Within transition-state theory on CCSD(T)//PBE0-D3(BJ), the gas-phase reaction Bi(NMe2)3 + H2O → Bi(NMe2)2(OH) + HNMe2 (remark: not checked against measurements; the barrier from the reactants' complex may be much higher) is found to have a log10(k_obs/s⁻¹) under pseudo-first-order conditions, 100 Pa co-reactant, 200 °C of 1.9, a log10(k_obs/s⁻¹) under pseudo-first-order conditions, 100 Pa co-reactant, 300 °C of 2.0 and a log10(k_obs/s⁻¹) under pseudo-first-order conditions, 100 Pa co-reactant, 400 °C of 2.1. the gas-phase reaction PBr3 + H2O → PBr2(OH) + HBr was studied in transition-state theory on CCSD(T)//PBE0-D3(BJ) (remark: not checked against measurements; the barrier from the reactants' complex may be much higher), where its log10(k_obs/s⁻¹) under pseudo-first-order conditions, 100 Pa co-reactant, 200 °C equals -17.7, its log10(k_obs/s⁻¹) under pseudo-first-order conditions, 100 Pa co-reactant, 300 °C equals -14.1 and its log10(k_obs/s⁻¹) under pseudo-first-order conditions, 100 Pa co-reactant, 400 °C equals -11.6. Within transition-state theory on r²SCAN-D4//PBE0-D3(BJ), the gas-phase reaction ZrCp(NMe2)3 + HF → ZrCpF(NMe2)2 + HNMe2 (remark: not checked against measurements; the reactants first form a complex; the barrier from the reactants' complex may be much higher; at the collision or kT/h limit) is found to have a log10(k_obs/s⁻¹) under pseudo-first-order conditions, 100 Pa co-reactant, 300 °C of 6.9. Within transition-state theory on ωB97M-V, the gas-phase reaction Mg(iPr-amd)2 + H2O → Mg(OH)(iPr-amd) + HiPr-amd (iPr-amd: N,N'-diisopropylacetamidinato) (remark: not checked against measurements; the saddle lies below the separated products; the reactants first form a complex; a lower saddle may have been missed; the barrier from the reactants' complex may be much higher) is found to have a log10(k_obs/s⁻¹) under pseudo-first-order conditions, 100 Pa co-reactant, 200 °C of 4.0, a log10(k_obs/s⁻¹) under pseudo-first-order conditions, 100 Pa co-reactant, 300 °C of 5.1 and a log10(k_obs/s⁻¹) under pseudo-first-order conditions, 100 Pa co-reactant, 400 °C of 4.6. Within transition-state theory on ωB97M(2)//PBE0-D3(BJ), the gas-phase reaction La(OtBu)3 + NH3 → La(NH2)(OtBu)2 + tBuOH (remark: not checked against measurements; the saddle lies below the separated products; the reactants first form a complex; the barrier from the reactants' complex may be much higher) is found to have a log10(k_obs/s⁻¹) under pseudo-first-order conditions, 100 Pa co-reactant, 200 °C of -0.7, a log10(k_obs/s⁻¹) under pseudo-first-order conditions, 100 Pa co-reactant, 300 °C of 1.1 and a log10(k_obs/s⁻¹) under pseudo-first-order conditions, 100 Pa co-reactant, 400 °C of 2.4. the gas-phase reaction Ta(OMe)5 + H2S → Ta(OMe)4(SH) + MeOH was studied in transition-state theory on CCSD(T)//PBE0-D3(BJ) (remark: not checked against measurements; the saddle lies below the separated products; the barrier from the reactants' complex may be much higher), where its log10(k_obs/s⁻¹) under pseudo-first-order conditions, 100 Pa co-reactant, 200 °C equals 0.8, its log10(k_obs/s⁻¹) under pseudo-first-order conditions, 100 Pa co-reactant, 300 °C equals 1.0 and its log10(k_obs/s⁻¹) under pseudo-first-order conditions, 100 Pa co-reactant, 400 °C equals 1.1. Within transition-state theory on r²SCAN-D4//ωB97M-V, the gas-phase reaction Se(OiPr)2 + NH3 → Se(NH2)(OiPr) + iPrOH (remark: not checked against measurements; the barrier from the reactants' complex may be much higher) is found to have a log10(k_obs/s⁻¹) under pseudo-first-order conditions, 100 Pa co-reactant, 200 °C of -11.1, a log10(k_obs/s⁻¹) under pseudo-first-order conditions, 100 Pa co-reactant, 300 °C of -8.8 and a log10(k_obs/s⁻¹) under pseudo-first-order conditions, 100 Pa co-reactant, 400 °C of -7.1. the gas-phase reaction Ti(OMe)4 + NH3 → Ti(NH2)(OMe)3 + MeOH was studied in transition-state theory on r²SCAN-D4//PBE0-D3(BJ) (remark: not checked against measurements; the saddle lies below the separated products; the barrier from the reactants' complex may be much higher), where its log10(k_obs/s⁻¹) under pseudo-first-order conditions, 100 Pa co-reactant, 200 °C equals -3.1, its log10(k_obs/s⁻¹) under pseudo-first-order conditions, 100 Pa co-reactant, 300 °C equals -2.1 and its log10(k_obs/s⁻¹) under pseudo-first-order conditions, 100 Pa co-reactant, 400 °C equals -1.4. Within transition-state theory on CCSD(T)//PBE0-D3(BJ), the gas-phase reaction SnCl4 + NH3 → SnCl3(NH2) + HCl (remark: not checked against measurements; the saddle lies below the separated products; the barrier from the reactants' complex may be much higher) is found to have a log10(k_obs/s⁻¹) under pseudo-first-order conditions, 100 Pa co-reactant, 200 °C of -3.9, a log10(k_obs/s⁻¹) under pseudo-first-order conditions, 100 Pa co-reactant, 300 °C of -2.7 and a log10(k_obs/s⁻¹) under pseudo-first-order conditions, 100 Pa co-reactant, 400 °C of -1.8. the gas-phase reaction SiMe4 + HF → SiMe3F + CH4 was studied in transition-state theory on ωB97M(2)//PBE0-D3(BJ) (remark: not checked against measurements; the barrier from the reactants' complex may be much higher), where its log10(k_obs/s⁻¹) under pseudo-first-order conditions, 100 Pa co-reactant, 200 °C equals -13.5, its log10(k_obs/s⁻¹) under pseudo-first-order conditions, 100 Pa co-reactant, 300 °C equals -10.6 and its log10(k_obs/s⁻¹) under pseudo-first-order conditions, 100 Pa co-reactant, 400 °C equals -8.5. Within transition-state theory on ωB97M-V//PBE0-D3(BJ), the gas-phase reaction Si(NEt2)4 + NH3 → Si(NH2)(NEt2)3 + HNEt2 (remark: not checked against measurements; the barrier from the reactants' complex may be much higher) is found to have a log10(k_obs/s⁻¹) under pseudo-first-order conditions, 100 Pa co-reactant, 200 °C of -18.8, a log10(k_obs/s⁻¹) under pseudo-first-order conditions, 100 Pa co-reactant, 300 °C of -15.2 and a log10(k_obs/s⁻¹) under pseudo-first-order conditions, 100 Pa co-reactant, 400 °C of -12.6. the gas-phase reaction Ti(OEt)4 + H2S → Ti(OEt)3(SH) + EtOH was studied in transition-state theory on PBE0-D3(BJ) (remark: not checked against measurements; the saddle lies below the separated products; the barrier from the reactants' complex may be much higher), where its log10(k_obs/s⁻¹) under pseudo-first-order conditions, 100 Pa co-reactant, 200 °C equals -0.7, its log10(k_obs/s⁻¹) under pseudo-first-order conditions, 100 Pa co-reactant, 300 °C equals -0.2 and its log10(k_obs/s⁻¹) under pseudo-first-order conditions, 100 Pa co-reactant, 400 °C equals 0.1.